Simulation summary

| Formula | Symmetry | Method | Bulk modulus K [GPa] |
|---|---|---|---|
| Cs2HfF6 | No. 225 | DFT-PBEsol | 14 |
| ZnCd3S2Te2 | Cm | DFT-PBEsol | 52 |